Calculated properties

1. Ce2TeH4 in R-3m: PBEsol bulk modulus 71 GPa
2. BaBiSe3 in C2/m, No. 12: PBEsol electron effective mass 0.17 m_e